Calculated properties

Compound, Space group, Method, HSE06 bandgap shift for an in-plane strain of +1% [meV]
trigonal PtThSe2, P3m1, "HSE06, on rev-vdW-DF2's cells", -33.9